r2SCAN+rVV10 gives the reaction O-H* + Cu(hfac)(vtms) → O-Cu(vtms)* + Hhfac (first ligand exchange; vtms = vinyltrimethylsilane) on monoclinic HfO<sub>2</sub>(-111) with hydroxyl coverages of 2.3 OH/nm² (terminal) and 2.3 OH/nm² (bridging) (periodic surface cell, 1.31 nm²) (remark: this method missed its lab check on barriers; a higher saddle may lie on the way; a lower path may exist; other bonds change too; the path ends above the lowest product, and the step's own rise may be far lower) an overall barrier (largest rise from any state to a later one, desorption included) of 2.90 eV.
HSE06-D3(BJ)//r2SCAN+rVV10 with a CCSD(T) cluster correction predicts that the etch step (*O)3Si(OSi(CH3)3) + HF(g) + H2O(g) → (*O)2SiF(OSi(CH3)3) + *OH + H2O(g) (HF breaking the Si-O back bond, with H2O as the proton's relay) on a-SiO<sub>2</sub> with 2.1 OSiMe3/nm² and 2.1 OH/nm² (at the silicon atom originally bound to oxygen at 1.59, 1.61, 1.65 and 1.65 Å, with the 1.61 Å bond being cleaved, 1.45 nm² slab model) (remark: r2SCAN+rVV10 missed its lab check on barriers; a better way to the gas may need less; one patch of a glass that a learned potential made; one site of one small amorphous model; the saddle covers only part of the step) has an overall barrier (largest rise from any state to a later one, desorption included) of 1.16 eV.
RPBE on rescaled rev-vdW-DF2 geometries predicts that H in-diffusion at Ru(10-15) (stepped surface) (θ_H = 9.9 nm⁻² (10 atoms/cell), least-bound atom, IS: lowest subsurface minimum at depth ≤ 2.15 Å, FS: lowest minimum at depth 2.15–4.3 Å, rest of the adlayer still adsorbed) (remark: not checked against measurements) has an overall barrier (without zero-point energy) of 0.63 eV.
RPBE on rescaled rev-vdW-DF2 geometries gives near-surface diffusion of O deeper into Al/Ru-terminated RuAl(110) (adsorbed oxygen at 5.3 atoms per nm² (4 per cell), only the most loosely bound atom leaving the adlayer, from its most favorable surface site to its most favorable site at most 2.15 Å below the surface) (remark: not checked against measurements) an overall barrier (without zero-point energy) of 1.73 eV.